DFT results

Mn adatom on freestanding 1T-PtSe₂ (monolayer) with an isolated Pt vacancy (adsorption site on approach from below) was studied in r²SCAN+rVV10 (remark: the atom pulls one of the sheet's from its place), where its Bader charge of Mn equals 1.11 e, its Hirshfeld atomic spin moment, Mn equals 3.65 μ_B, its net magnetic moment (spin) equals 3 μ_B and its shortest Mn–Se interatomic distance equals 2.47 Å.
Within r²SCAN+rVV10, individual Mn atom on free-standing graphene with a pore-6 defect (six atoms of one ring removed), its 6 edge atoms each decorated with a single H (at its landing site) is found to have a Bader charge of Mn of 0.65 e, a Hirshfeld atomic spin moment, Mn of 5.20 μ_B, a net magnetic moment (spin) of 5 μ_B and a shortest Mn–C interatomic distance of 2.28 Å.
Mn on Ta's site at the coherent twin boundary on (112) in Ta in Im-3m (after sliding sideways from the ideal structure) was studied in r²SCAN, where its net atomic charge of Mn from Bader analysis, site nearest the fault plane equals -0.21 e, its dNN(Mn), site closest to fault plane equals 2.797 Å, its Bader charge of Mn far from the fault equals -0.26 e, its dNN(Mn) far from the fault equals 2.849 Å and its relaxation volume far from the fault equals -4.2 Å³.
Within r²SCAN, Mn_Ru at the unstable stacking fault along the 1/3[-12-10] slip path on (10-10) in Ru in P6₃/mmc is found to have a net atomic charge of Mn from Bader analysis, site nearest the fault plane of 0.74 e, a dNN(Mn), site closest to fault plane of 2.536 Å, a Bader charge of Mn far from the fault of 0.69 e, a dNN(Mn) far from the fault of 2.644 Å and a relaxation volume far from the fault of -0.3 Å³.
Interstitial Mn in TiN in Fm-3m was studied in r²SCAN, where its Bader charge on Mn equals 0.55 e, its local magnetic moment on Mn equals 0.0 μ_B, its defect relaxation volume equals 16.7 Å³, its d_min(Mn-N) equals 1.84 Å and its d_min(Mn-Ti) equals 1.90 Å.
Within r²SCAN, manganese on a zinc site at an I2-type (0001) stacking fault in ZnO in P6₃mc (charge state 0) is found to have a net atomic charge of Mn from Bader analysis, site nearest the fault plane of 1.43 e, a dNN(Mn), site closest to fault plane of 2.031 Å, a Bader charge of Mn far from the fault of 1.43 e, a dNN(Mn) far from the fault of 2.033 Å and a relaxation volume far from the fault of 2.7 Å³.
Within r²SCAN, Al-site Mn at an IDB* on the (10-10) plane in AlN in P6₃mc (charge state -1) is found to have a net atomic charge of Mn from Bader analysis, site nearest the fault plane of 1.28 e, a dNN(Mn), site closest to fault plane of 2.025 Å, a Bader charge of Mn far from the fault of 1.29 e and a dNN(Mn) far from the fault of 2.05 Å.
Vacancy-mediated migration of Mn in NiAl in Pm-3m (substitutional on the Ni site, paired with V_Ni) was studied in r²SCAN, where its Bader charge of Mn in the lowest-energy configuration equals -0.62 e, its local magnetic moment on Mn in the most stable configuration equals 3.23 μ_B, its ΔV_rel (ground state) equals 1.9 Å³, its shortest Mn–Al interatomic distance in the most stable configuration equals 2.55 Å and its shortest Mn–Ni interatomic distance in the most stable configuration equals 2.81 Å.
Within r²SCAN, Mn occupying the Ru site at the (110) glide plane, sheared to the top of the [001] slip barrier, in RuAl in Pm-3m (remark: this method probably overstates the magnetism) is found to have a net atomic charge of Mn from Bader analysis, site nearest the fault plane of 0.21 e, a dNN(Mn), site closest to fault plane of 2.535 Å, a Bader charge of Mn far from the fault of 0.14 e and a dNN(Mn) far from the fault of 2.671 Å.
Substitutional Mn solute on the Rh site at a coherent (111) twin boundary in Rh in Fm-3m was studied in r²SCAN, where its net atomic charge of Mn from Bader analysis, site nearest the fault plane equals 0.89 e, its dNN(Mn), site closest to fault plane equals 2.686 Å, its Bader charge of Mn far from the fault equals 0.90 e, its dNN(Mn) far from the fault equals 2.679 Å and its relaxation volume far from the fault equals 0.0 Å³.
Within r²SCAN, manganese on a gallium site at an antiphase domain boundary lying on (110) in GaSb in F-43m (charge state -1) is found to have a net atomic charge of Mn from Bader analysis, site nearest the fault plane of 0.70 e, a dNN(Mn), site closest to fault plane of 2.492 Å, a Bader charge of Mn far from the fault of 0.76 e and a dNN(Mn) far from the fault of 2.679 Å.
an extra Mn atom in amorphous SiO2 (charge 0, mean over cells) was studied in r²SCAN (remark: a learned potential made the glass), where its Bader charge of Mn at the transition state of migration equals 0.74 e, its total spin magnetic moment at the top of the migration barrier equals 5 μ_B, its nearest-neighbor distance of Mn at the transition state of migration equals 2.14 Å and its E_strain(TS) of the amorphous host, migration equals 2.66 eV.